Computed values

At the the RPA on a second structure type (on r2SCAN's orbitals) level, half-Heusler NbRhSn shows a RPA total energy of the PbFCl-type polymorph relative to this structure of 193 meV per atom and an absolute value of ΔE_RPA relative to the PbFCl structure type of 193 meV per atom.
According to the RPA on a second structure type (on r2SCAN's orbitals), AcOF (actinium oxyfluoride) (F-43m) has a RPA total energy of the PbFCl-type polymorph relative to this structure of 51 meV per atom and an absolute value of ΔE_RPA relative to the PbFCl structure type of 51 meV per atom.
At the the RPA on a second structure type (on r2SCAN's orbitals) level, half-Heusler ZrPdSn shows a RPA total energy of the PbFCl-type polymorph relative to this structure of 138 meV per atom and an absolute value of ΔE_RPA relative to the PbFCl structure type of 138 meV per atom.
At the the RPA on a second structure type (on r2SCAN's orbitals) level, MgPtBi (F-43m) shows a RPA total energy of the PbFCl-type polymorph relative to this structure of 92 meV per atom.